DFT results

LiAgF4 in P21/c, (001) surface, 4.0 Å film by HSE06@PBE → ionization potential (IP) 9.96 eV
orthorhombic PtGeSe in Pca2_1, (100) surface, 6.0 Å slab by PBEsol → mean nearest-neighbour distance 2.402 Å, film thickness (nucleus to nucleus) 4.359 Å, closest atom–atom distance 2.400 Å